DFT results

* w-aluminum nitride, lithium on the aluminum site, charge -1, spin 1/2, about C3v symmetry, nucleus: Al with 4 N at 1.89 to 1.91 Å, 2.83 Å from the atom with the most spin: PBEsol on HSE06 geometries (remark: the isotropic part lacks core polarization) a_iso(²⁷Al) 5.73 MHz, axial part b of the aluminum-27 hyperfine interaction (A∥ = A_iso + 2b) 0.43 MHz
* α-aluminum oxide in #167, magnesium–chlorine defect pair (Mg_Al–Cl_O), charge +1, spin 1/2, about C1 symmetry, nucleus: Al with 6 O at 1.86 to 1.96 Å, 1.96 Å from the atom with the most spin: DD-PBE0 on HSE06 geometries (remark: this charge is never the stable one; the isotropic part lacks core polarization) a_iso(²⁷Al) -14.4 MHz, axial part b of the aluminum-27 hyperfine interaction (A∥ = A_iso + 2b) 0.92 MHz